When Cs3KBr4 (Cmmm) is calculated with r2SCAN+rVV10, the electron effective mass mn* (density of states) is 0.39 m0, the CB effective density of states at 300 K is 6e+18 cm⁻³, the energy difference between the first and second conduction bands is 0.53 eV, the effective mass of holes is 2.7 m0, the m*_DOS,h is 14 m0 and the effective valence band density of states (300 K) is 1.3e+21 cm⁻³.
We ran r2SCAN meta-GGA on BaNb3O7N (Cm) and found that its electron effective mass mn* (density of states) is 1.8 m0, its CB effective density of states at 300 K is 6e+19 cm⁻³, its energy difference between the first and second conduction bands is 0.27 eV, its effective mass of holes is 2.4 m0, its m*_DOS,h is 6.0 m0 and its effective valence band density of states (300 K) is 3.7e+20 cm⁻³.
When KLaPdO3 (C2/m) is calculated with r2SCAN meta-GGA, the electron effective mass mn* (density of states) is 2.0 m0, the CB effective density of states at 300 K is 6.9e+19 cm⁻³, the energy difference between the first and second conduction bands is 0.12 eV, the effective mass of holes is 3.4 m0, the m*_DOS,h is 7.2 m0 and the effective valence band density of states (300 K) is 4.9e+20 cm⁻³.
When S2Br2 (Aea2) is calculated with r2SCAN+rVV10, the electron effective mass mn* (density of states) is 5.0 m0, the CB effective density of states at 300 K is 2.8e+20 cm⁻³, the energy difference between the first and second conduction bands is 0.00 eV, the effective mass of holes is 1.4 m0, the m*_DOS,h is 6.5 m0 and the effective valence band density of states (300 K) is 4.2e+20 cm⁻³.